Calculated properties

Calculations on the aqueous cleavage of the Si-O bond of Si(OCH3)2(CH2OC(O)(CH2CH2CH3))-OCH3 by acid hydrolysis with H3O⁺ (3 further explicit waters, etchant at 1 mol/L, associative path) with LC-ωPBE-D3(BJ)/SMD//B3LYP-D4 (remark: this method missed its lab check; the change with temperature is unreliable; probably too high, as the hydronium must stay beside the bond) yield a log10 of the Eyring rate per bond in s⁻¹ (80 °C, 1 mol/L of etchant) of 0.4 and a log10 of the Eyring rate per bond in s⁻¹ (160 °C, 1 mol/L of etchant) of 0.6.
Calculations on the Si-O bond-breaking step in wet etching of low-k SiCOH (modeled by the Si(CH3)3-OSiH3 cluster) by aqueous H2F3⁻ (microsolvated by 3 additional H2O, c(etchant) = 1 mol/L, direct path without an adduct) with ωB97M-V/C-PCM//B3LYP-D4 (remark: this method missed its lab check; the change with temperature is unreliable) yield a log10 of the Eyring rate per bond in s⁻¹ (80 °C, 1 mol/L of etchant) of -2.3.
Calculations on the aqueous cleavage of the Sn-O bond of Sn(OH)3-OGa(OH)2(H2O) (a cluster model of an oxide of In, Ga, Zn or Sn, such as IGZO or ITO) by HCl (3 further explicit waters, etchant at 1 mol/L, its parts already together, a path on which the metal first binds the new group) with ωB97M-V/C-PCM//B3LYP-D4 (remark: this method missed its lab check; the change with temperature is unreliable; the metal has fewer neighbors than in many solids, so may react far more easily than its film; the metal may hold too few waters; ωB97M-V's barriers on metals are below measured ones; forms with a further bridge, which can be much lower, were left out) yield a log10 of the Eyring rate per bond in s⁻¹ (80 °C, 1 mol/L of preassociated etchant) of 4.0.
With PBE0-D3(BJ)/SMD//B3LYP-D4, we obtain for the aqueous cleavage of the Si-O bond of Si(OH)F2-OSiH3 (a cluster model of SiO2) by F⁻ (2 further explicit waters, etchant at 1 mol/L, associative path) (remark: this method missed its lab check; the change with temperature is unreliable) a log10 of the Eyring rate per bond in s⁻¹ (80 °C, 1 mol/L of etchant) of 1.9.
With r²SCAN-D4/SMD//B3LYP-D4, we obtain for the aqueous oxidation of the Si-Si bond of Si(BH3⁻)(SiH3)(OH)-SiH3 (a cluster model of silicon with boron) by H2O2 (one-step oxidation, [etchant] = 1 M, 3 extra explicit H2O) (remark: this method missed its lab check; the change with temperature is unreliable) a log10 of the Eyring rate per bond in s⁻¹ (80 °C, 1 mol/L of etchant) of 0.9.
Calculations on the aqueous cleavage of the In-O bond of In(OH)2(H2O)-OIn(OH)2(H2O) (a cluster model of In2O3) by HF2⁻ (3 further explicit waters, etchant at 1 mol/L, a path on which the metal first binds the new group) with r²SCAN-D4/SMD//B3LYP-D4 (remark: this method missed its lab check; the change with temperature is unreliable; the metal has fewer neighbors than in many solids, so may react far more easily than its film; the metal may hold too few waters; ωB97M-V's barriers on metals are below measured ones; forms with a further bridge, which can be much lower, were left out) yield a log10 of the Eyring rate per bond in s⁻¹ (80 °C, 1 mol/L of etchant) of 7.7.
With LC-ωPBE-D3(BJ)/SMD//B3LYP-D4, we obtain for the aqueous cleavage of the Si-F bond of Si(SiH3)3-F (a cluster model of silicon after a halogen's etch) by water (helped by F⁻) (associative pathway, 3 additional explicit waters, etchant concentration 1 mol/L) (remark: this method missed its lab check; the change with temperature is unreliable) a log10 of the Eyring rate per bond in s⁻¹ (80 °C, 1 mol/L of etchant) of 2.9.
Calculations on the aqueous cleavage of the Si-H bond of Si-H on the dimer of a nine-atom cage cut from Si(100) and capped with H (a cluster model of silicon) by HF (microsolvated by 3 additional H2O, c(etchant) = 1 mol/L, direct path without an adduct) with LC-ωPBE-D3(BJ)/SMD//B3LYP-D4 (remark: this method missed its lab check; the change with temperature is unreliable) yield a log10 of the Eyring rate per bond in s⁻¹ (80 °C, 1 mol/L of etchant) of -7.6.